First-principles data

Compound, System, Method, Remark, Result
H–Si bond scission in adsorbed SiH to give adatoms on oxygen-precovered Ru(0001) (11.8 O atoms/nm²), surface cell area 1.02 nm², optB88-vdW//rev-vdW-DF2, "the same calculation in rev-vdW-DF2 missed its lab check on clean surfaces' barriers; the barrier may be too high, as the path starts above the reactants' lowest state", "reaction barrier measured from the adsorbed reactant 0.64 eV; transition-state energy relative to the separately adsorbed products 0.21 eV; ΔEa,app (covered − clean), with gas-phase reference states 1.49 eV"
bond scission of adsorbed SiHF3 that gives SiF3* and H* on rhodium (211), -, r2SCAN+rVV10//rev-vdW-DF2, "the same calculation in rev-vdW-DF2 missed its lab check; the path may rise further; it probably has a faster way to split; only an estimate, as no saddle converged; the slab's lower magnetic state isn't used", reaction barrier measured from the adsorbed reactant 0.07 eV; ETS − E(gas-phase reactant) -0.31 eV
reaction Mo(C6H6)2* → Mo(cyclo[CCHCHCHCHCH])(C6H6)* + H* on Mo(110) precovered with 9.1 NH per nm², surface cell area 1.75 nm², optB88-vdW//rev-vdW-DF2, "the same calculation in rev-vdW-DF2 missed its lab check on clean surfaces' barriers; the layer rearranges into a higher form than its reference, and a lower one may exist; the barrier may be too high, as the path starts above the reactants' lowest state", reaction barrier measured from the adsorbed reactant 0.78 eV
reaction Ir(MeCp)(chd)* → Ir(chd)* + (MeCp)* on Ir(111) precovered with 3.7 NH per nm², "1.61 nm² cell, chd: 1,3-cyclohexadiene", r2SCAN+rVV10//rev-vdW-DF2, the same calculation in rev-vdW-DF2 missed its lab check on clean surfaces' barriers; the search may have missed a lower arrangement of the layer; DFT didn't follow the whole path, reaction barrier measured from the adsorbed reactant 0.97 eV